Q: What does rev-vdW-DF2//r2SCAN+rVV10 give for the reaction O-H* + Ru(EtCp)(dmpd) → O-Ru(EtCp)* + Hdmpd (Ru(EtCp)(dmpd) = (2,4-dimethylpentadienyl)(ethylcyclopentadienyl)ruthenium) at a full inhibitor layer of trimethoxy(propyl)silane (bound by Si(nPr)(OMe)3 + H* → SiC5H13O2* + CH4O; 2.8 per nm²) on amorphous SiO₂ surface with an OH density of 4.1 nm⁻² (1.45 nm² cell) (remark: not checked against measurements; from a constrained structure, not a true saddle; one patch of a glass that a learned potential made; the slab has a lower form)?
A: The transition-state energy (relative to the separated reactants) is 3.72 eV, the activation barrier (from the adsorbed state) is 4.32 eV and the shift of the transition-state energy by the inhibitor (inhibited less uninhibited surface, each at its best site) is 4.23 eV.